Calculated properties

unmodified (10-10) surface of B4-type (wurtzite) ZnO, top Zn atom (originally bonded to 3 O) carrying 1 dmae (the surface has 1 H on its O atoms; dmae = 2-dimethylaminoethoxide), 1.34 nm² supercell; r2SCAN+rVV10; outward displacement Δz of the zinc atom 0.22 Å; number of unbroken bonds between the Zn atom and the surface 2